First-principles data

Formula & Space group & System & Functional & Remark & Result \\
\hline
InGaZnO$_{4}$ & P2/m & gallium–oxygen divacancy (v$_\text{Ga}$–v$_\text{O}$), chemically ordered alloy & r2SCAN meta-GGA & the host may rearrange around v_Ga–v_O(+2); a lower state of v_Ga–v_O(+2) may be missing & metastable (+2/+1) double donor level above the valence band -0.43 eV \\
Mg$_{2}$VO$_{4}$ & I4$_{1}$/amd & O$_\text{i}$ diffusion, ion charge: -2, path: the easiest & r2SCAN+U on a learned potential's paths & - & activation barrier for hopping 0.13 eV \\
MgCdTe$_{2}$ & I-42d & Te antisite on the Cd site (Te$_\text{Cd}$) & r2SCAN+rVV10 with HSE06 band edges & further charges may be stable & zero-phonon line for hole capture in charge state -2 1.63 eV; relaxation energy for hole capture in charge state -2 0.37 eV; peak emission energy E$_{em}$ for hole capture at charge -2 (if radiative) 1.26 eV; luminescence band width at 300 K for capture of a hole by the defect with charge -2 0.33 eV \\
Sr$_{2}$Fe$_{2}$OSe$_{2}$F$_{2}$ (101) & I4/mmm & a half-occupied layer of Fe termination above Se & r2SCAN meta-GGA & - & out-of-plane displacement of outer iron atoms (positive away from the slab centre) -0.63 Å \\
KPr(SO$_{4}$)$_{2}$ & P-1 & neutral missing O atom (v$_\text{O}$), O-rich chemical potentials, position 2i, (x, y, z) = (0.17, 0.88, 0.1) & r2SCAN meta-GGA & - & formation energy without structural relaxation 3.43 eV; change in net magnetisation with 4f moments omitted 0.0 Bohr magnetons \\
SrBi$_{2}$O$_{4}$ (60-1) & C2/m & Bi termination above O (out of 4 O), a half-occupied layer of O, Bi, Sr, Bi, a half-occupied layer of O, 3 O (out of 4 O), Bi and Sr, from the bulk band edges & r2SCAN+rVV10 & - & E$_{vac}$ − E$_{VBM}$ 5.1 eV \\
Cu2ZnSiSe4 & Pmn21 & Al on Si's site & r2SCAN with HSE06 band edges & - & (0/-1) acceptor level above the valence band 0.07 eV; (0/-1) acceptor level below the conduction band 1.60 eV \\
CsY(SeO$_{4}$)$_{2}$ & P-3m1 & F on the O site (F$_\text{O}$), Wyckoff 2d, x = 1/3, y = 2/3, z = 0.09 & r2SCAN with HSE06 band edges & The perfect crystal gains by a distortion that a defect or a carrier set off in another calculation, so it is probably unstable at 0 K, and these numbers are for the undistorted form & (0/-1) acceptor level above the valence band 3.48 eV; (0/-1) acceptor level below the conduction band 2.68 eV \\